Calculated properties

At the HISS + one-dimensional multiphonon theory with HSE06 coupling level, Ge on Ti's site in anatase TiO2 [I41/amd] (net spin 1 μB at charge +1 and 0 μB at charge 0) (remark: other routes probably dominate; such values missed their lab check badly, and real capture can be far faster) shows a direct multiphonon capture cross-section at 300 K (electron capture at charge +1) of 7e-21 cm².

At the DD-r²SCAN + one-dimensional multiphonon theory with HSE06 coupling level, a H–As defect pair (H_i–As_Ga) in cubic gallium monoarsenide (total spin moment of 0 μB in the +1 charge state and 1 μB in the 0 charge state, with a metastable structure in the +1 charge state) (remark: one charge is never the lowest (negative U); from an extrapolated curve; other routes probably dominate; such values missed their lab check badly, and real capture can be far faster) shows a direct multiphonon capture cross-section at 300 K (electron capture at charge +1) of 8.1e-22 cm².

According to HSE06 + one-dimensional multiphonon theory, a substitutional C impurity at the O site (CO) in ferroelectric orthorhombic hafnium dioxide (O site type: 4 × Hf at mean 2.18 Å, spin polarization 0 μB at q = +4 and 1 μB at q = +3, metastable minimum used for q = +3) (remark: it has rearranged away from the named sites; from an extrapolated curve; near or past the s-wave limit, so it only shows fast capture; such values missed their lab check badly, and real capture can be far faster) has a direct multiphonon capture cross-section at 300 K (electron capture at charge +4) of 3.2e-13 cm², a direct multiphonon capture cross-section at 150 K (electron capture at charge +4) of 4.5e-13 cm², a direct multiphonon capture cross-section at 450 K (electron capture at charge +4) of 2.6e-13 cm², a direct multiphonon capture coefficient at 300 K (electron capture at charge +4) of 2.7e-06 cm³/s and an activation energy of the capture cross-section near 300 K (electron capture at charge +4) of -0.01 eV.

At the r²SCAN + one-dimensional multiphonon theory with HSE06 coupling level, S on O's site next to Zr on Si's site in α-quartz SiO2 [P3221] (net spin 1 μB at charge +1 and 0 μB at charge 0) (remark: it has rearranged away from the named sites; one vibration describes it poorly; depends on where the coupling is taken; such values missed their lab check badly, and real capture can be far faster) shows a direct multiphonon capture cross-section at 300 K (hole capture at charge 0) of 1.6e-15 cm².

According to r²SCAN + one-dimensional multiphonon theory with HSE06 coupling, a substitutional Zn impurity at the Y site (ZnY) in bixbyite yttrium(III) oxide (6-coordinate Y site, mean Y–O bond length 2.28 Å, spin-only moments 1 μB (charge -2) and 0 μB (charge -3)) (remark: it has rearranged away from the named sites; one charge is never the lowest (negative U); such values missed their lab check badly, and real capture can be far faster) has a direct multiphonon capture cross-section at 300 K (electron capture at charge -2) of 4.4e-21 cm².

At the HSE06 + one-dimensional multiphonon theory level, a substitutional vanadium impurity at the Hf site in zircon-type hafnium(IV) silicate (N↑ − N↓ equivalent to 1 μB at q = 0 and 2 μB at q = -1) (remark: the carrier changes its orbital on the way; from an extrapolated curve; other routes probably dominate; depends on where the coupling is taken; such values missed their lab check badly, and real capture can be far faster) shows a direct multiphonon capture cross-section at 300 K (hole capture at charge -1) of 1.2e-21 cm², a direct multiphonon capture cross-section at 150 K (hole capture at charge -1) of 3.8e-22 cm², a direct multiphonon capture cross-section at 450 K (hole capture at charge -1) of 5.3e-21 cm², a direct multiphonon capture coefficient at 300 K (hole capture at charge -1) of 7.5e-15 cm³/s and an activation energy of the capture cross-section near 300 K (hole capture at charge -1) of 0.08 eV.

At the HSE06 + one-dimensional multiphonon theory level, a W–Hf defect pair (WIn–HfIn) in InGaZnO4 (indium gallium zinc oxide) [P2/m] (ordered cation arrangement, In site with 6 O at 2.19 Å average plus In site with 6 O at 2.19 Å average, magnetization 1 μB in charge state +3, 2 μB in charge state +2, metastable geometry in charge state +3) (remark: the pair isn't bound at some charges; other routes probably dominate; such values missed their lab check badly, and real capture can be far faster) shows a direct multiphonon capture cross-section at 300 K (electron capture at charge +3) of 1.2e-15 cm², a direct multiphonon capture cross-section at 150 K (electron capture at charge +3) of 2.5e-15 cm², a direct multiphonon capture cross-section at 450 K (electron capture at charge +3) of 7.2e-16 cm², a direct multiphonon capture coefficient at 300 K (electron capture at charge +3) of 2.7e-08 cm³/s and an activation energy of the capture cross-section near 300 K (electron capture at charge +3) of -0.03 eV.

According to HISS + one-dimensional multiphonon theory with HSE06 coupling, a substitutional Cd impurity at the Zr site (CdZr) in monoclinic zirconium oxide (N↑ − N↓ equivalent to 2 μB at q = +2 and 1 μB at q = +1) (remark: the same atoms are lower as another defect; the carrier changes its orbital on the way; the host also self-traps holes; from an extrapolated curve; such values missed their lab check badly, and real capture can be far faster) has a direct multiphonon capture cross-section at 300 K (hole capture at charge +1) of 1.3e-17 cm².

According to DD-r²SCAN + one-dimensional multiphonon theory with HSE06 coupling, a substitutional Re impurity at the Mo site (ReMo) in 2H-molybdenum(IV) sulfide (N↑ − N↓ equivalent to 0 μB at q = +1 and 1 μB at q = 0) (remark: the carrier changes its orbital on the way; from an extrapolated curve; other routes probably dominate; near or past the s-wave limit, so it only shows fast capture; such values missed their lab check badly, and real capture can be far faster) has a direct multiphonon capture cross-section at 300 K (electron capture at charge +1) of 2.2e-14 cm².

According to HISS + one-dimensional multiphonon theory with HSE06 coupling, a Si–Mg defect pair (SiN–MgSi) in β-trisilicon tetranitride (N site type: 3 × Si at mean 1.73 Å, spin polarization 1 μB at q = +2 and 0 μB at q = +1, metastable minimum used for q = +2) (remark: depends on where the coupling is taken; such values missed their lab check badly, and real capture can be far faster) has a direct multiphonon capture cross-section at 300 K (hole capture at charge +1) of 1.9e-20 cm².

At the HSE06 + one-dimensional multiphonon theory level, a H–B defect pair (H_i–B_Al) in w-aluminium nitride (total spin moment of 1 μB in the 0 charge state and 0 μB in the -1 charge state, with a metastable structure in the 0 charge state) (remark: one charge is never the lowest (negative U); from an extrapolated curve; other routes probably dominate; such values missed their lab check badly, and real capture can be far faster) shows a direct multiphonon capture cross-section at 300 K (hole capture at charge -1) of 1.8e-16 cm², a direct multiphonon capture cross-section at 150 K (hole capture at charge -1) of 2.3e-16 cm², a direct multiphonon capture cross-section at 450 K (hole capture at charge -1) of 2.3e-16 cm², a direct multiphonon capture coefficient at 300 K (hole capture at charge -1) of 1.7e-09 cm³/s and an activation energy of the capture cross-section near 300 K (hole capture at charge -1) of 0.01 eV.

At the DD-r²SCAN + one-dimensional multiphonon theory with HSE06 coupling level, a vacancy–F defect pair (VGa–FO) in monoclinic gallia (mean bond lengths 1.84 Å to the 4 O neighbours of the Ga site and 1.91 Å to the 3 Ga neighbours of the O site, net magnetization 3 μB at charge +1 and 2 μB at charge 0, metastable configuration of charge 0) (remark: the spin is unsure; the host also self-traps holes; from an extrapolated curve; other routes probably dominate; such values missed their lab check badly, and real capture can be far faster) shows a direct multiphonon capture cross-section at 300 K (hole capture at charge 0) of 1.5e-18 cm².

At the HISS + one-dimensional multiphonon theory with HSE06 coupling level, an interstitial Pt atom (Pt_i) in alpha-aluminium oxide [R-3c] (total spin moment of 1 μB in the -1 charge state and 0 μB in the -2 charge state, with a metastable structure in the -1 charge state) (remark: one charge is never the lowest (negative U); one vibration describes it poorly; depends on where the coupling is taken; such values missed their lab check badly, and real capture can be far faster) shows a direct multiphonon capture cross-section at 300 K (electron capture at charge -1) of 2.9e-21 cm².

According to r²SCAN + one-dimensional multiphonon theory with HSE06 coupling, a substitutional As impurity at the O site (AsO) in cubic indium sesquioxide (N↑ − N↓ equivalent to 1 μB at q = +2 and 0 μB at q = +1) (remark: it has rearranged away from the named sites; one charge is never the lowest (negative U); the host also self-traps holes; the repulsion is overstated; such values missed their lab check badly, and real capture can be far faster) has a direct multiphonon capture cross-section at 300 K (hole capture at charge +1) of 5.7e-22 cm².

According to r²SCAN + one-dimensional multiphonon theory with HSE06 coupling, a substitutional Ni impurity at the Sn site (NiSn) in rutile tin(IV) oxide (N↑ − N↓ equivalent to 3 μB at q = -1 and 2 μB at q = -2) (remark: the spin is unsure; other routes probably dominate; such values missed their lab check badly, and real capture can be far faster) has a direct multiphonon capture cross-section at 300 K (electron capture at charge -1) of 2.1e-21 cm².

At the HSE06 + one-dimensional multiphonon theory level, a F–C defect pair (F_i–C_Si) in 4H-carborundum (h configuration on the Si sublattice, M(q = +1) = 0 μ_B, M(q = 0) = 1 μ_B) (remark: one charge is never the lowest (negative U); other routes probably dominate; such values missed their lab check badly, and real capture can be far faster) shows a direct multiphonon capture cross-section at 300 K (electron capture at charge +1) of 1.7e-15 cm², a direct multiphonon capture cross-section at 150 K (electron capture at charge +1) of 2e-15 cm², a direct multiphonon capture cross-section at 450 K (electron capture at charge +1) of 1.9e-15 cm², a direct multiphonon capture coefficient at 300 K (electron capture at charge +1) of 3.3e-08 cm³/s, an activation energy of the capture cross-section near 300 K (electron capture at charge +1) of 0.00 eV and a direct multiphonon capture cross-section at 300 K (hole capture at charge 0) of 6e-20 cm².